Compound, Space group, Case, Functional, Remark, Energy measured from that of the P-6m2 ordering with an unlike-pair fraction of 100% [meV atom⁻¹]
Mg4As2S, #156, "50% unlike-species pairs, P3m1 ordering", PBEsol, -, 77.46
ZrMoCS, #156, "50% unlike-species pairs, P3m1 ordering", r2SCAN, doubtful: it includes the strain energy of another functional's geometry, 12.17